Calculations on an O atom (bonded to 2 In and 1 Ga; 2.80 Å from the defect) at interstitial H (charge -1; as H on metal; nearest metals Ga at 1.8 Å, In at 2.0 Å, Ga at 2.9 Å, In at 2.9 Å and In at 3.0 Å) in amorphous InGaZnO4 with LAK on r2SCAN geometries (remark: such values missed their lab check; a learned potential made the glass; usually not the lowest form at this charge) yield a quadrupole coupling C_Q of ¹⁷O of 4.76 MHz.